Calculated properties

1. cubic AlP, Pb atom occupying an Al lattice site: r2SCAN meta-GGA nearest-neighbor Pb-P distance (charge state +1) 2.55 Å, off-center displacement of Pb (charge state +1) 0.07 Å